Formula  System  Theory  Remark  EB(Zn 2p3/2) (adsorbate-free surface E_vac = 0, calibrated to one experimental line) [eV]
hydroxylated ZnO(10-10) surface of wurtzite with 3.0 terminal OH, 3.0 bridging OH and 3.0 H2O molecules per nm²  surface Zn atom (bonded to 4 O, and to O of the adsorbate; 1.3 Å below the adsorbate-free surface's top heavy atom) beside reacted hexafluoroacetylacetone (enol) (split into C5HF6O2 (on Zn) and H (on O)), adsorbate coverage of 0.75 per nm²  r2SCAN ΔSCF on r2SCAN+rVV10 geometries  its lab check passed, but had no case like this; its calibration, in a metal, may not carry over; other products may be lower  1026.03